First-principles data

At the r2SCAN level, BiZnO3 in R3 shows an average Bi Bader charge of 2.22 e, an average Zn Bader charge of 1.38 e and an average O Bader charge of -1.20 e.